Calculated properties

Q: What does r²SCAN give for the (010) RuIrCo4 surface (Amm2) (7.8 Å thick film)?
A: The electron work function is 4.44 eV.

Q: What does r²SCAN give for Sn on the Nb site (site 2 of 2) in Ti2WNb2C5 (R3m) (site fraction 1/8)?
A: The energy of substitution is 5.86 eV.

Q: What does HSE06 give for the (101) surface of Sc3RhCo2 (P4/mmm) (8.9 Å film) (remark: doubtful: it includes the strain energy of another functional's geometry)?
A: The E_surf is 2.06 J m⁻².

Task: estimate the HSEsol result for the (110) surface of Sc4AgZn (P4/mmm) (4.6 Å film) (remark: doubtful: the differences between the cells may be largely numerical noise or rounding).
Answer: electron work function 3.18 eV